First-principles data

According to HSE03, tetragonal LuCrAsS [P4/nmm] has a magnetic moment per atom of 0.00 μ_B/atom.
At the r²SCAN level, KFe2O3 [C2/m] shows a magnetic moment per atom of 0.17 μ_B/atom.
According to GGA-PBEsol, rhombohedral FeCo₂Ni₄ [R3̄m] has a magnetic moment per atom of 1.17 μ_B/atom.
According to GGA-PBE, tetragonal Mn₂Rh₇Cu₁₉ [P4/mmm] has a magnetic moment per atom of 0.00 μ_B/atom.
According to r²SCAN, trigonal nickelous chloride [P3̄m1] has a magnetic moment per atom of 0.67 μ_B/atom.
At the PBE+U level, monoclinic Mn₄BiB₃O₁₀ [Cm] shows a magnetic moment per atom of 0.00 μ_B/atom.
At the GGA-PBE level, rhombohedral SrMnOS [R3m] (at 4 GPa) shows a magnetic moment per atom of 1.25 μ_B/atom.
According to GGA-PBEsol, tetragonal Na₂Mn₂AsP [P4mm] (remark: not the ground state) has a magnetic moment per atom of 0.51 μ_B/atom.
At the GGA-PBEsol level, tetragonal SrFe₂ZrO₆ [P4/mmm] (at 4 GPa) shows a magnetic moment per atom of 0.39 μ_B/atom.
At the GGA-PBEsol level, hexagonal Fe₄C₂AsCl [P6̄m2] shows a magnetic moment per atom of 0.54 μ_B/atom.
At the GGA-PBE level, tetragonal RbScCuN₂ [P4̄m2] (+5.4% [100]/[001] shear strain) shows a magnetic moment per atom of 0.13 μ_B/atom.
According to PW91, KNaNiF4 [I4mm] (+1% uniaxial strain along [110]) has a magnetic moment per atom of 0.29 μ_B/atom.
At the PBE+U level, orthorhombic RbCr₃TaO₉ [Pmn2₁] shows a magnetic moment per atom of 0.43 μ_B/atom.
At the GGA-PBE level, O3-sodium chromium oxide (-3% uniaxial deformation along [11̄00], cell otherwise fixed) (remark: not the ground state) shows a magnetic moment per atom of 0.75 μ_B/atom.
At the GGA-PBE level, VCo6Sn2Ge4 [P6/mmm] shows a magnetic moment per atom of 0.16 μ_B/atom.
At the LDA level, tetragonal cobalt metal [I4/mmm] shows a magnetic moment per atom of 1.70 μ_B/atom. In experiments on Co (P63/mmc), the saturation moment per atom is 1.715 μB (extrapolated to 0 K).
At the GGA-PBE level, orthorhombic La₃Co₂Sn₇ [Cmmm] shows a magnetic moment per atom of 0.00 μ_B/atom.
At the SCAN level, orthorhombic TiVO₄ [Imm2] shows a magnetic moment per atom of 0.17 μ_B/atom.
According to GGA-PBE, monoclinic Ce₂Pt₂CdPb [Cm] has a magnetic moment per atom of 0.22 μ_B/atom.
According to PBE+U, BiMn2VO7 [Cm] (+1% biaxial strain in the (001) plane) has a magnetic moment per atom of 0.73 μ_B/atom.
According to GGA-PBE, monoclinic CoFe [C2/m] has a magnetic moment per atom of 2.16 μ_B/atom. Experiment gives CoFe (Pm-3m) a saturation moment per atom of 2.5 μB (0 K).
According to revTPSS, tetragonal TiCrN₂ [P4/mmm] (same cell size and shape as TiMoN₂) has a magnetic moment per atom of 0.63 μ_B/atom.
According to r²SCAN, Mn2BiVO6 [Cmcm] has a magnetic moment per atom of 0.00 μ_B/atom.
According to GGA-PBE, tetragonal TiNbO₄ [I4̄m2] has a magnetic moment per atom of 0.11 μ_B/atom.